We ran RPBE-D3//r2SCAN+rVV10 on AlMe3 adsorbed on fluorinated MgO(111), with 13.1 bridging F per nm² (coverage 1.09 per nm², intact) (remark: not checked against measurements) and found that its E_ad with ½ E(Al2Me6) as the gas-phase reference is -0.11 eV.
We ran transition-state theory on rev-vdW-DF2//r2SCAN+rVV10 on the reaction BuCCH → C6H9* + H* (by C-H scission; BuCCH = 1-hexyne) on Mo(110) (clean surface) (1.12 nm² cell, gas at 10 Pa) (remark: this method missed its lab check on sticking probabilities; assumes that the H is carried off) and found that its common logarithm of the net per-site reaction rate in s⁻¹ at 150 °C, competition from other reactions ignored is 2.2, its common logarithm of the net per-site reaction rate in s⁻¹ at 250 °C, competition from other reactions ignored is 4.1, its common logarithm of the net per-site reaction rate in s⁻¹ at 350 °C, competition from other reactions ignored is 4.4 and its common logarithm of the net per-site reaction rate in s⁻¹ at 450 °C, competition from other reactions ignored is 4.3.
We ran PBE0-D3(BJ) on r2SCAN+rVV10 geometries on the reaction Si-N + NH3 → Si-NH2 + H-N of one molecule with one Si-N bond in amorphous Si2N2O (at one 1.87 Å bond picked for a low product, with the attacked Si bonded to 1 O and 3 N, and the leaving N to 3 Si at angles of 89° and 153° to the bond) (remark: a learned potential made the glass) and found that its theoretical supercell bandgap at the Γ point prior to insertion of the molecule is 4.96 eV, its theoretical HOMO–LUMO gap of the reactant-complex cell at Γ is 5.04 eV and its theoretical cell bandgap at the Γ point after the reaction is 5.10 eV.
When the reaction Ti(NMe2)4 → C8H23N4Ti* + H* (by C-H scission; Ti(NMe2)4 = tetrakis(dimethylamido)titanium) at a full inhibitor layer of butanethiol (bound by BuSH → C4H9S* + ½ H2; 5.7 per nm²), less one molecule per cell, on bare Ru(0001) (1.57 nm² cell) is calculated with r2SCAN+rVV10 (remark: not checked against measurements; an unconfirmed saddle), the TS energy relative to separated reactants is 1.56 eV, the E_TS − E_IS, with the adsorbed state as initial state (IS) is 2.20 eV and the inhibitor-induced shift in transition-state energy (inhibited minus uninhibited surface, each at its best site) is 4.91 eV.